Crystal  Space group  System  Theory  Remark  Result
PtSnO2  R-3m  -  PET-MAD-S 1.6 (machine-learned potential)  -  wavenumber of the lowest-lying optical phonon at the Brillouin zone centre (negative if imaginary) 90.50 cm-1
wurtzite copper(I) chloride  P63mc, No. 186  (0001)-plane biaxial strain: +1%  PW91  -  wavenumber of the lowest-lying optical phonon at the Brillouin zone centre (negative if imaginary) 43.80 cm-1
ordered Ba0.5Ca0.5Si2  P2/m, No. 10  -  PET-OMAD-S (machine-learned potential)  -  wavenumber of the lowest-lying optical phonon at the Brillouin zone centre (negative if imaginary) 105.5 cm-1
IrIn  Pm-3m  +3% biaxial strain in the (001) plane  PET-OMat-S (machine-learned potential)  -  wavenumber of the lowest-lying optical phonon at the Brillouin zone centre (negative if imaginary) 137.6 cm-1
Bh CoPt  P-6m2, No. 187  -  GGA-PBEsol  -  wavenumber of the lowest-lying optical phonon at the Brillouin zone centre (negative if imaginary) 143.7 cm-1
hafnium disulfide  -  two-dimensional crystal, with the lattice vectors of PtS2  GGA-PBEsol  -  wavenumber of the lowest-lying optical phonon at the Brillouin zone centre (negative if imaginary) 154.5 cm-1
FeRhAsBi  P3m1, No. 156  -  PET-OMat-S (machine-learned potential)  not the ground state  wavenumber of the lowest-lying optical phonon at the Brillouin zone centre (negative if imaginary) 104.1 cm-1
Pb2AlNbO6  Pmm2, No. 25  -  SevenNet-l3i5 (machine-learned potential)  -  wavenumber of the lowest-lying optical phonon at the Brillouin zone centre (negative if imaginary) -34.82 cm-1
ordered AlP0.5Sb0.5  R3m, No. 160  at 8 GPa  r²SCAN  -  wavenumber of the lowest-lying optical phonon at the Brillouin zone centre (negative if imaginary) 66.35 cm-1
LiC  Immm, No. 71  +3% biaxial (010) strain at constant perpendicular cell length  GGA-PBEsol  -  wavenumber of the lowest-lying optical phonon at the Brillouin zone centre (negative if imaginary) 256.0 cm-1; orientationally averaged electronic relative permittivity εr,∞ 3.304; static refractive index n(0) averaged over directions 1.818
gallium selenide  -  two-dimensional crystal, uniaxial ΔL/L0 = -1.5% along the in-plane direction orthogonal to a shortest lattice vector  r2SCAN+D3(BJ)-ATM  -  wavenumber of the lowest-lying optical phonon at the Brillouin zone centre (negative if imaginary) 57.52 cm-1
ZnRuPBi  R3m  -  SevenNet-0 (machine-learned potential)  -  wavenumber of the lowest-lying optical phonon at the Brillouin zone centre (negative if imaginary) 36.77 cm-1
PbZnSe2  R-3m  -2.4% biaxial strain in the (0001) plane  GGA-PBEsol  -  wavenumber of the lowest-lying optical phonon at the Brillouin zone centre (negative if imaginary) 31.83 cm-1
ZrPtS4  C2/m, No. 12  [001] axis strained uniaxially by -0.8%  rVV10  -  wavenumber of the lowest-lying optical phonon at the Brillouin zone centre (negative if imaginary) -110.5 cm-1
NiTe  P63/mmc  on the lattice of CrTe  GGA-PBEsol  -  wavenumber of the lowest-lying optical phonon at the Brillouin zone centre (negative if imaginary) 65.83 cm-1
MgCd2Zn2Se5  C2/m, No. 12  -  MACE-MPA-0 (machine-learned potential)  -  wavenumber of the lowest-lying optical phonon at the Brillouin zone centre (negative if imaginary) -65.31 cm-1